trigonal Al2BP2As (P3m1) | PET-MAD-S 1.6+D3(BJ) (machine-learned potential) | arithmetic mean of the Voigt and Reuss shear moduli: 60.99 GPa | E_Hill: 150.6 GPa | elastic stiffness constant C11: 174.8 GPa | elastic stiffness constant C12: 50.85 GPa | elastic stiffness constant C13: 44.33 GPa | elastic stiffness constant C33: 227.2 GPa
cubic MoMgSrBaO6 (F-43m) | PET-MAD-S 1.6 (machine-learned potential) | arithmetic mean of the Voigt and Reuss shear moduli: 83.81 GPa | E_Hill: 207.5 GPa | elastic stiffness constant C11: 230.4 GPa | elastic stiffness constant C12: 82.90 GPa | elastic stiffness constant C44: 91.27 GPa | Poisson's ratio (Hill): 0.238
tetragonal Al2Cu3Ti (P4/mmm) | PET-OMat-S (machine-learned potential) | arithmetic mean of the Voigt and Reuss shear moduli: 50.87 GPa | E_Hill: 134.3 GPa | elastic stiffness constant C11: 147.8 GPa | elastic stiffness constant C12: 116.9 GPa | elastic stiffness constant C13: 107.0 GPa | elastic stiffness constant C33: 163.6 GPa
SrCdSn2O6 (R3) | PET-OMAD-S (machine-learned potential) | arithmetic mean of the Voigt and Reuss shear moduli: 43.88 GPa | E_Hill: 117.6 GPa | highest Gamma-point phonon wavenumber of the calculated cell: 600.1 cm⁻¹ | enthalpy of mixing ΔH_mix from the R-3 end members CdSnO3 and SrSnO3: -2.999 meV/atom | Poisson's ratio (Hill): 0.341 | longitudinal wave velocity of the polycrystalline aggregate: 5.316 km/s
Cu2ZrSTe2 (C2/m) | DFT (PBEsol) | arithmetic mean of the Voigt and Reuss shear moduli: 22.43 GPa | E_Hill: 58.62 GPa | Poisson's ratio (Hill): 0.307 | longitudinal wave velocity of the polycrystalline aggregate: 3.597 km/s | v_t (polycrystal): 1.899 km/s | Debye temperature Θ_D from the average sound velocity: 223.9 K
hexagonal Sr3K3P2Sb (P-62m) | PET-OMAD-S (machine-learned potential) | arithmetic mean of the Voigt and Reuss shear moduli: 6.58 GPa | E_Hill: 18.42 GPa | elastic stiffness constant C11: 41.90 GPa | elastic stiffness constant C12: 39.98 GPa | elastic stiffness constant C13: 14.03 GPa | elastic stiffness constant C33: 54.60 GPa
tetragonal Al5In (P4/mmm) | PET-OMAD-S (machine-learned potential) | arithmetic mean of the Voigt and Reuss shear moduli: 10.11 GPa | E_Hill: 28.86 GPa | elastic stiffness constant C11: 108.3 GPa | elastic stiffness constant C12: 46.61 GPa | elastic stiffness constant C13: 52.99 GPa | elastic stiffness constant C33: 80.98 GPa
orthorhombic Na2RbH3 (Immm) | DFT (LDA) | arithmetic mean of the Voigt and Reuss shear moduli: 14.80 GPa | E_Hill: 36.02 GPa | Poisson's ratio (Hill): 0.217 | longitudinal wave velocity of the polycrystalline aggregate: 4.284 km/s | v_t (polycrystal): 2.576 km/s